Simulation summary

| crystal | case | functional | remark | harmonic normal-mode frequency [cm⁻¹] |
|---|---|---|---|---|
| α-cristobalite SiO2(101) with 4.9 single silanols per nm² | band of the O-H stretch of OH bonded to Si (one mode per cell) at the reacting site after the step O-SiMe3* + SiH2Cl2 → O-SiH2Cl* + SiMe3Cl (earlier: SiMe3(NMe2) binds at O-H and loses NMe2 as HNMe2), 1.6 nm² cell | rev-vdW-DF2 | such values missed their lab check in r2SCAN+rVV10; the product may have lower forms | 3705 |